First-principles data

At the r2SCAN on r2SCAN+rVV10 geometries level, a surface Ru atom (bonded to 9 Ru, and to N and Ti of the adsorbate; 0.1 Å above the adsorbate-free surface's top heavy atom; one of 2 alike) beside the adsorbed product of the step Ti(NMe2)4 → Ti(NMe2)3* + NMe2* on bare Ru(0001) surface (coverage 0.99 per nm²) (remark: the product may have lower forms) shows a Bader charge of Ru (ground state) of 0.02 e and a Bader charge of Ru (with the core hole, counting its charge) of -0.25 e.